We ran r2SCAN+rVV10 on fluorinated anatase TiO2(101), with 5.2 terminal F and 5.2 bridging F per nm², after adsorbing 6.9 HF per nm² (1.16 nm² cell) (remark: a rebuilt layer, which a real surface needn't reach; from a provisional projection) and found that its mean ICOHP of the intact back bonds to F, O before the modification (lifted surface Ti bonded to 3 F of the added atoms) is -3.51 eV and its mean ICOHP of the intact back bonds to F, O after the modification (lifted surface Ti bonded to 3 F of the added atoms) is -2.30 eV.